Computed values

1. amorphous InGaZnO4 of low density (5.24 g/cm³), In atom (bonded to 5 O at 2.10 to 2.25 Å), defect-free, quenched sample 1: LAK on r2SCAN geometries (remark: such values missed their lab check, which had only other elements; a learned potential made the glass) quadrupole coupling C_Q of ¹¹⁵In 223 MHz